First-principles data

Calculations on the transition-state structure for N diffusing into Ti5Si3(0001) (Si/Ti termination) (10.4 N/nm² (5/cell), weakest-bound adatom, surface ↔ subsurface (≤ 2.15 Å deep), most stable site of each, rest on the surface) with rev-vdW-DF2 (remark: the highest saddle may be that of a move along the surface) yield a maximum host displacement Δr_max due to all N atoms in the cell of 0.78 Å and an elastic energy stored in the cell's host lattice by all its nitrogen atoms of 2.08 eV.
Calculations on the transition state for diffusion of S into the Si-terminated C49-TiSi2(021) surface (axes a < c < b, 1.2 S atoms/nm², between its most stable site up to 2.37 Å deep and that 2.37 to 4.73 Å deep) with rev-vdW-DF2 (remark: the real surface would probably be partly covered by its own adatoms) yield a Δr_max (host atoms) of 0.72 Å and a host-lattice strain energy of 3.54 eV.
Calculations on an interstitial H atom in the subsurface layers of the Ni/Si-terminated NiSi(010) slab (with b < a < c, 10.4 H/nm² adsorbed layer (6 per cell), its most weakly bound atom at the lowest-energy site at depths up to 2.15 Å, the rest of the layer staying on the surface) with rev-vdW-DF2 yield a maximum host displacement Δr_max due to all H atoms in the cell of 0.17 Å and an elastic energy stored in the cell's host lattice by all its hydrogen atoms of 0.41 eV.
Calculations on subsurface interstitial F under the Si-terminated ZrSi2(021) surface (axes c < a < b, the most weakly bound atom of an adsorbed layer of 4.9 F atoms/nm² (3 per cell), with the others left on the surface, most stable site 2.58 to 5.16 Å deep) with rev-vdW-DF2 yield a maximum host displacement Δr_max due to all F atoms in the cell of 0.86 Å and an elastic energy stored in the cell's host lattice by all its fluorine atoms of 2.00 eV.
Calculations on atomic F on the Rh(100) surface (1.7 F atoms/nm², most stable site) with rev-vdW-DF2 yield a Δr_max (host atoms) of 0.08 Å and a host-lattice strain energy of 0.06 eV.